First-principles data

Hf2CuGe4 (Cmcm), (010) surface, ending in Ge over Hf | DFT (r2SCAN) | surface energy 1.32 J/m2
Ba2Ir2InSn3(001) surface (Cm), Sn-terminated, with BaIr beneath and, on the other side, In-terminated, with BaIr beneath | DFT (r2SCAN) | mean surface energy 0.80 J/m² | mean tensile surface stress averaged over directions 0.6 N/m
4H-carborundum, carbon-site phosphorus next to silicon-site beryllium | hybrid DFT (HSE06) (remark: another spin is within 0.1 eV) | net spin moment (charge +1) 0 μB
perovskite caesium calcium fluoride, missing cesium atom, in the growth that favours it most | r2SCAN with HSE06 band edges (remark: further charges may be stable) | formation energy with Fermi level at valence band top (charge +1) 2.53 eV | formation energy with Fermi level at valence band top (charge 0) 1.60 eV | formation energy with Fermi level at valence band top (charge -1) 3.55 eV